DFT results

According to ωB97X-D3(BJ), the ligand-exchange pathway from YCl3 + BH3 to YHCl2 + BH2Cl in the gas phase has a d(Y-Cl) for the reacting bond of reactant 1 of 2.43 Å, a MBO of the reacting Y–Cl bond in reactant 1 of 1.02, an Y Hirshfeld charge (first reactant) of 0.87 e, a B–H interatomic distance for the bond undergoing reaction in the second reactant of 1.20 Å, a Mayer bond index for the B-H bond that reacts in the second reactant of 0.98 and a charge on the boron centre in the second reactant by Hirshfeld partitioning of 0.18 e. According to PBE0-D3(BJ), gaseous YCl3(OMe2) has a distance from the central Y to the ligand Cl atom of 2.461 Å, a distance from the central Y to the ligand O atom of 2.291 Å, an IAO atomic charge at the Y centre of 1.22 e and a Bader partial charge on the Y centre of 2.16 e. At the ωB97X-D3(BJ) level, gaseous YCl2I (name: dichloroiodoyttrium) shows an Y–Cl distance (center to ligand) of 2.427 Å, a d(Y–I) of 2.767 Å, an angle subtended at Y by two Cl atoms of 119 deg and a Cl–Y–I angle of 120 deg. At the PBE0-D3(BJ) level, gaseous YCl2(NH2) shows a distance from the central Y to the ligand Cl atom of 2.461 Å, a distance from the central Y to the ligand N atom of 2.097 Å, an IAO atomic charge at the Y centre of 1.33 e and a Bader partial charge on the Y centre of 2.15 e. According to PBE0-D3(BJ), gaseous YCl2(NiPr2) has a distance from the central Y to the ligand Cl atom of 2.479 Å, a distance from the central Y to the ligand N atom of 2.109 Å, an IAO atomic charge at the Y centre of 1.26 e and a Bader partial charge on the Y centre of 2.12 e.